[DFT (r2SCAN)] La2BeAlGeSi (P63mc), (10-14) surface: γ_surf = 1.11 J m-2
[r2SCAN+rVV10] Pt3Se2 (platinum selenide) (R32): magnetic moment per atom = 0.00 μB/atom